| formula | symmetry | system | method | remark | result |
|---|---|---|---|---|---|
| C11b WSi2 with Ta substituted on W sites at the (103)[010] symmetric tilt grain boundary | - | one solute per 1.00 nm² of boundary area | RPBE | not checked against measurements | E_seg,min (from a substitutional site in bulk WSi2, negative if bound) -0.06 eV |
| wurtzite AlN | P63mc | Mg on Al's site next to a vacancy of Al, charge -1, spin 3/2, about Cs symmetry, nucleus: Al with 4 N at 1.83 to 1.90 Å, 1.83 Å from the atom with the most spin, mean of 2 alike | DD-PBE0 on HSE06 geometries | - | ²⁷Al quadrupolar coupling constant -4.36 MHz; net spin within the atom's Voronoi cell 0.004 electrons |
| bare, distorted (100) surface of cubic TaN | - | N atom (bonded to 2 C and Hf, and to Ta of the surface; N-C 1.47 to 1.49 Å, N-Hf 2.28 Å, N-surface Ta 2.32 Å; one of 2 alike) of intact adsorbed Hf(NEtMe)4, surface concentration Γ = 0.65 nm⁻² | PBEsol ΔSCF on r2SCAN+rVV10 geometries | not checked against measurements; the thin slab distorts; the surface is metastable, as it has a lower form; the slab is probably too thin, so it may be 0.4 eV off; the hole is probably overscreened in this small cell | core-level N 1s binding-energy shift (relative to N bonded to 2 C and Hf in gaseous Hf(NEtMe)4, after adding the adsorbate-free surface's work function) -0.22 eV |
| diffusion of carbon in bulk copper | - | - | r2SCAN+rVV10 | the same calculation in r2SCAN missed its lab check | relative stability of substitutional C (energy above the lowest-energy C state there) 1.06 eV; energy penalty for interstitial occupancy by C relative to its most stable state there 0.00 eV |
| Zn diffusion along the (11-24)[1-100] symmetric tilt grain boundary in hcp Ru | - | - | RPBE | the same calculation in r2SCAN missed its lab check | diffusion activation energy along [1-100], including any defect formation 2.81 eV; diffusion activation energy along [22-4-3], including any defect formation 2.51 eV; activation energy difference relative to bulk diffusion, along the easiest direction -1.89 eV; activation energy in the easiest direction minus the bulk value, plus the segregation energy -2.63 eV |
| Rh impurity at the bcc Mo Σ7 (321)[-111] symmetric tilt GB | - | one solute per 0.93 nm² of boundary area | RPBE | the same calculation in r2SCAN missed its lab check | E_seg,min (from a bulk Mo substitutional site, negative if bound) -1.10 eV |
| adsorbate-free Rh (111) facet | - | Cl atom (bonded to 3 Rh of the surface; one of 2 alike) of the adsorbed product of the step SiH2Cl* → SiH2* + Cl* (earlier: SiH2Cl2 dissociates at its bond to Cl), surface concentration Γ = 1.01 nm⁻² | r2SCAN on r2SCAN+rVV10 geometries | the product may have lower forms | Bader effective charge of chlorine in the ground state -0.40 e; atoms-in-molecules (AIM) charge on Cl with the core vacancy present and its charge counted -0.01 e; ΔN_Bader of the adsorbate (core-hole state minus ground state, overestimates charge transfer) 0.65 |
| hydroxylated α-Al2O3(0001), with 15.3 bridging OH per nm² | - | Hf atom (in Cl2Hf; bonded to 2 Cl, and to 3 O of the surface) of the adsorbed product of the step O-H* + O-HfCl3* → (O)2HfCl2* + HCl (earlier: HfCl4 binds at O-H and loses Cl as HCl), coverage 0.73 per nm² | PBEsol ΔSCF on r2SCAN+rVV10 geometries | its lab check passed, but had no case like this; its calibration, in a metal, may not carry over; the product may have lower forms; less sure for a transition metal in a compound | E_B(Hf 4f7/2) (adsorbate-free surface E_vac = 0, calibrated to one experimental line) 20.32 eV |
| In-Ga-O in the amorphous phase (In:Ga at. ratio 1:5) | - | O atom (bonded to 3 Ga; 3.11 Å from the defect) at interstitial H (charge -1; as a hydroxyl; nearest metals Ga at 2.4 Å, Ga at 2.6 Å, Ga at 2.7 Å, Ga at 2.7 Å and Ga at 2.8 Å) | HSE06 on r2SCAN geometries | such values missed their lab check; a learned potential made the glass; metals trap two of the electrons, and in HSE06 such forms are almost never as stable as charge +1 | C_Q(¹⁷O) 5.63 MHz |
| SiF3–OSi(OH)3 + H3O⁺(aq) (Si–O acid hydrolysis, SiO2 cluster model) | - | 1 extra explicit H2O, 1 M etchant, associative mechanism | ωB97M-V/SMD//B3LYP-D4 | this method missed its lab check; with so few waters the separated reactants lie too high, so the etchant seems too reactive | complexation free energy at 25 °C (reactant complex minus separated reactants) 30.4 kJ mol⁻¹; free energy of the Si–O bond-forming transition state TS1 relative to the isolated reactants at 25 °C 57.3 kJ mol⁻¹; ΔG of the first intermediate (adduct) vs. separated reactants at 25 °C 56.4 kJ mol⁻¹; free energy at 25 °C of the second activated complex (2 hydrogen transfers) relative to the sum of the individual reactant free energies 103.4 kJ mol⁻¹; Gibbs free energy of the second intermediate (adduct) relative to the separated reactants at 25 °C 73.9 kJ mol⁻¹; ΔG(TS3, Si–O cleavage) vs. separated reactants at 25 °C 74.4 kJ mol⁻¹ |
| SiC | F-43m | under uniaxial tension along [211], all other stress components relaxed | r²SCAN | - | minimum eigenvalue of the acoustic tensor at 15% tensile strain 68.5 GPa |
| single arsenic vacancy near the interface of fully strained Al0.25Ga0.75As on (001)-oriented GaAs | - | 2.1 Å into the Al0.25Ga0.75As from interface 1, at a site bonded to 1 Al + 3 Ga, Fermi level at the VBM of GaAs, against grey As | HISS | one site in one model; not checked against measurements | defect formation energy E_f for q = +3 3.26 eV; defect formation energy E_f for q = +2 3.47 eV; defect formation energy E_f for q = +1 3.47 eV; defect formation energy E_f for q = 0 4.42 eV |